Calculated properties

- zinc-blende GaSb, uniaxial strain ε = +3% along [111]: DFT (PBE) (remark: doubtful: the gap is so narrow that the bands may be crossed or inverted) calculated smallest direct gap 0.051 eV [experiment: unstrained GaSb (zincblende, F-43m): band gap 0.75 eV (300 K, direct)]
- MgS [P6_3mc], -2.25% equibiaxial strain in (11-20): GW (G0W0@PBEsol) calculated smallest direct gap 4.979 eV
- SiO2 [P6322], +1.5% biaxial strain in the (11-20) plane: Tersoff (force field) energy relative to the unstrained cell 2.041 meV/atom, mean in-plane stress, positive in tension 2.705 GPa
- ordered Ge1.5Si1.5N4 [P-6], -1.5% equibiaxial strain in (0001): DFT (PBE) mean electron effective mass 0.37 electron masses
- SrHgPBr [Pmm2]: r²SCAN+D3(BJ) (remark: doubtful: it includes the strain energy of another functional's geometry) formation energy -1.08 eV per atom
- In2PAs [P-4m2]: GFN1-xTB (tight binding) bulk modulus 60 GPa
- BaSr2Pb3O9 [P-3m1]: DFT (PBE) (remark: doubtful) density of states within about 0.4 eV of the Fermi level 0.116 states/eV per atom
- ZrNb5N6 [Cmmm], at 3 GPa: DFT (PBE) volume 10.9 Å³ per atom